Computed values

Formula	Space group	Functional	Remark	Energy of formation [eV/atom]
Pb2SnS2Te	P3m1	SCAN	doubtful: it includes the strain energy of another functional's geometry	-0.4
SnWS2Se2	P-3m1	SCAN	doubtful: it includes the strain energy of another functional's geometry	-0.3
ZrAuPb	Pnma	MS-B86bl	doubtful: it includes the strain energy of another functional's geometry	-0.3
Sc3TlC	Pm-3m	PET-OMat-S (machine-learned potential)	-	-0.6